First-principles data

We ran r2SCAN-D4 on the calculated CClI(CH3)(CN) structure and found that its lattice energy (U) is 61.6 kJ mol⁻¹ and its molar volume V/n is 90.3 cm³/mol. We ran r2SCAN-D4 on CH2Br2 and found that its lattice energy (U) is 48.4 kJ mol⁻¹. When the calculated CHCl(CN)2 structure is calculated with VASP (PBE-MBD), the lattice energy (U) is 66.3 kJ mol⁻¹ and the molar volume V/n is 70.4 cm³/mol. When the calculated SiFBr2(CH3) structure is calculated with VASP (PBE-MBD), the lattice energy (U) is 44.6 kJ mol⁻¹. When the calculated CH3Cl structure is calculated with our DFT code (rVV10), the lattice energy (U) is 40.7 kJ mol⁻¹, the molar volume V/n is 33.9 cm³/mol and the density is 1.49 g/cc. We ran VASP (PBE-MBD) on the calculated GeF2ClI structure and found that its lattice energy (U) is 45.3 kJ mol⁻¹. When the calculated CF2Br(CN) structure is calculated with VASP (PBE-MBD), the lattice energy (U) is 35.6 kJ mol⁻¹ and the density is 2.23 g/cc. We ran r2SCAN-D4 on the calculated SiCl4 structure and found that its lattice energy (U) is 44.3 kJ mol⁻¹ and its density is 1.99 g/cc.